Within optB88-vdW//rev-vdW-DF2, the surface reaction (CH3)3CNH_ads → CH3C(CH3)NH_ads + CH3_ads at the Hf/N-terminated (100) surface of HfN (remark: not checked against measurements) is found to have a reaction energy (each species adsorbed separately) of -0.11 eV.
the gas-phase oxidative addition Rh(acac)(cod) + N2H4 → Rh(acac)(NH2)2(cod) (acac: acetylacetonate, cod: 1,5-cyclooctadiene) was studied in ωB97M-V//ωB97X-D3(BJ) (remark: spin-contaminated), where its Eckart tunneling factor at the highest transition state (100 °C) equals 1.3, its Eckart tunneling factor at the highest transition state (200 °C) equals 1.2, its Eckart tunneling factor at the highest transition state (300 °C) equals 1.1 and its Eckart tunneling factor at the highest transition state (400 °C) equals 1.1.
Within r2SCAN on HSE06 geometries, a pair made of Fe on the Ga site and Ge on the Ga site in gallium(III) nitride (charge 0, spin 2, about C1 symmetry, nucleus: Ga with 4 N at 1.92 to 1.96 Å, 3.15 Å from the atom with the most spin, the lower in isotropic coupling's size of 2 such) (remark: the isotropic part lacks core polarization; in a test radical the isotropic part was over 25% off the all-electron value) is found to have an isotropic ⁶⁹Ga hyperfine coupling a of 11.7 MHz and an axial ⁶⁹Ga hyperfine coupling b (A∥ = a + 2b) of 0.77 MHz.
H3O⁺-promoted acid hydrolysis of the Si-F bond of the halogen-etched Si model cluster Si(SiH3)3-F in water (4 added explicit waters, c(etchant) = 1 mol/L, along the associative path) was studied in LC-ωPBE-D3(BJ)/SMD//B3LYP-D4 (remark: this method missed its lab check; the change with temperature is unreliable; rough, as its top isn't a saddle; probably too high, as the hydronium must stay beside the bond), where its log10 of the Eyring rate per bond in s⁻¹ (80 °C, 1 mol/L of etchant) equals 1.2 and its log10 of the Eyring rate per bond in s⁻¹ (160 °C, 1 mol/L of etchant) equals 1.9.